rev-vdW-DF2 run on reaction TiF* → Ti* + F* on Si/Ti-terminated C54-TiSi2(131) (axes a < b < c) finished: Ti-F distance in the transition state (breaking bond) = 3.61 Å, magnitude of the transition state's imaginary frequency (rigid slab) = 16 cm-1, net Bader charge on the adsorbate in the transition state = 0.19 e, zero-point correction to the forward barrier = -0.02 eV
rev-vdW-DF2 run on surface reaction Ti(NH)F4* + H* ⟶ Ti(NH)F3* + HF* on the N/Ti-terminated TiN(100) slab (remark: a reactant or product has no intact minimum) finished: Ti-F distance in the transition state (breaking bond) = 3.46 Å, F-H distance in the transition state (forming bond) = 0.98 Å, magnitude of the transition state's imaginary frequency (rigid slab) = 77 cm-1, net Bader charge on the adsorbate in the transition state = -0.94 e, zero-point correction to the forward barrier = 0.10 eV